Computed values

Within MEAM (force field), B2 NiMn in Pm3̄m (ε_biax = +1% in the (001) plane) is found to have an energy relative to the unstrained structure of -1.517 meV per atom and an average in-plane normal stress (+ tensile, − compressive) of -1.588 GPa.